DFT results

Q: What does LAK on r²SCAN geometries give for a Zn atom (bonded to 4 O at 1.85 to 2.09 Å) in amorphous phase of InGaZnO$_4$ (270 K/ps quench) (quenched sample no. 2, free of defects) (remark: such values missed their lab check; a learned potential made the glass)?
A: The nuclear quadrupole coupling constant C_Q of ⁶⁷Zn is -38.1 MHz.